DFT results

| formula | symmetry | system | observed | theory | result |
|---|---|---|---|---|---|
| AgO<sub>2</sub>Sc | R3m | - | - | GGA-PBE | energy of formation -2.18 eV per atom |
| MoS<sub>4</sub>W | - | isolated sheet, +1% in-plane uniaxial strain perpendicular to the shortest lattice vector | - | GGA-PBEsol | electron affinity 4.10 eV |
| 2H-S<sub>2</sub>Sn | P-3m1 | - | bulk modulus = 29 GPa (berndtite, single crystal, isothermal, linear P-V fit to 5 GPa, static compression) | PBE+D3(BJ) | bulk modulus 36 GPa |
| O<sub>3</sub>SiZn | C2/m | - | - | MACE-MPA-0+D3(BJ) (machine-learned potential) | lowest optical phonon at the zone centre (negative if imaginary) 89.84 cm⁻¹ |